Simulation summary

triclinic MgFe2P2O8 (P1) was studied in r2SCAN+U shifted to the HSE06 gap, where its static refractive index n(0) equals 1.70, its high-frequency dielectric constant equals 2.89, its refractive index n (λ = 589 nm) equals 1.72, its birefringence in the long-wavelength limit equals 0.017, its Δn(589 nm) equals 0.019 and its Abbe number V_d equals 53.
monoclinic UCdBa2S6 (C2/m) was studied in r2SCAN+rVV10 shifted to the HSE06 gap, where its static refractive index n(0) equals 2.57, its high-frequency dielectric constant equals 6.59, its refractive index n (λ = 589 nm) equals 2.92, its birefringence in the long-wavelength limit equals 0.031, its Δn(589 nm) equals 0.031 and its photon energy hν at the 1 per micron onset of direct absorption equals 2.38 eV.